Compound, Space group, Theory, Remark, Average altermagnetic splitting ⟨ΔE⟩ from HSE06 [eV]
gadolinium pyrogermanate, P1, a test of r2SCAN's magnetic order (no splitting calculated), not an altermagnet, 0.000
patronite VS4, C2/c, a test of r2SCAN+rVV10's magnetic order (no splitting calculated), not an altermagnet, 0.000
MoSc3N4, P2/c, a test of r2SCAN's magnetic order (no splitting calculated), not an altermagnet, 0.000
OsScO4, P2/c, a test of r2SCAN's magnetic order (no splitting calculated), not an altermagnet, 0.000